Q: What does PBEsol give for Nb2Pd3Se8 (Pbam) (-1% biaxial strain in the (001) plane)?
A: The cell volume per atom is 21.8 Å³/atom.

Q: What does r2SCAN+rVV10 give for BiSbSe2Te (R3m) (remark: doubtful: it includes the strain energy of another functional's geometry)?
A: The enthalpy of formation is -0.26 eV per atom.